Simulation summary

Compound	Case	Functional	Result
Si(100)-(2×1):H with one H on each dimer atom	etch step (*Si)2(*SiH)SiH + HF(g) → (*Si)2SiHF + *SiH2 (HF breaking the Si-Si dimer bond), 1.18 nm² supercell	r²SCAN+rVV10	new Si–F bond length in the product 1.61 Å; new Si–H bond length in the product 1.48 Å
α-cristobalite SiO2(101) with 4.9 single silanols per nm²	etch step (*CH2)(*O)2SiF + HF(g) + H2O(g) → (*CH2)(*O)SiF2 + *OH + H2O(g) (HF breaking the Si-O back bond, with H2O as the proton's relay; CH2 in place of one of the site's O neighbours), 1.63 nm² cell	r²SCAN+rVV10	new Si-F bond length in the product 1.61 Å; new O-H bond length in the product 0.97 Å